{"compound": "bixbyite indium(III) oxide", "space_group": "Ia-3", "system": "Te_O, net spin 0 μB at charge +2 and 1 μB at charge +1", "method": "r2SCAN + one-dimensional multiphonon theory with HSE06 coupling", "remark": "one charge is never the lowest (negative U); the host also self-traps holes; the repulsion is overstated; such values missed their lab check badly, and real capture can be far faster", "σp (direct multiphonon, 300 K, q = +1) [cm²]": 4.2e-23}